First-principles data

crystal  symmetry  functional  remark  result
double perovskite Ba₂ScTaO₆  -  HSE06+BSE  -  E_b (lowest direct exciton) 0.479 eV; n(589 nm) with excitonic effects 2.268
Nb₄P₅  I4/m, no. 87  r2SCAN-L  doubtful: it includes the strain energy of another functional's geometry  heat of formation -0.67 eV atom⁻¹